Simulation summary

Ba₃RaPd₂O₆ (C2) was studied in HSE06 (remark: doubtful: the cell and its end members may not have kept one structure), where its ΔE_mix vs. Immm Ra₂PdO₃ and Immm Ba₂PdO₃ equals 3.140 meV per atom.